Computed values

Q: What does PBEsol on HSE06 geometries give for a Pt$_{Hf}$ center in HZO (space group Pc) (polar orthorhombic phase, Hf and Zr in alternate (001) planes, charge +1, spin 1/2, about C1 symmetry, nucleus: Zr with 7 O at 2.01 to 2.38 Å, 2.38 Å from the atom with the most spin) (remark: hardly checked against measurements for such a metal; the isotropic part is numerically unsure by about 3 MHz; the isotropic part lacks core polarization)?
A: The a$_{iso}$(⁹¹Zr) is 4.34 MHz.

Task: estimate the PBEsol on HSE06 geometries result for the Vac$_{O}$-Cl$_{O}$ associate in monoclinic zirconia (charge 0, spin 1/2, on the O site with 3 Zr at a mean 2.09 Å and the O site with 3 Zr at a mean 2.09 Å, about C1 symmetry, nucleus: Zr with 7 O at 2.07 to 2.27 Å, 3.09 Å from the atom with the most spin) (remark: hardly checked against measurements for such a metal; much of the isotropic part may be the PAW potential's error; the isotropic part is numerically unsure by about 3 MHz; the orbital term is left out, and may be large; the isotropic part lacks core polarization).
Answer: a$_{iso}$(⁹¹Zr) 21.2 MHz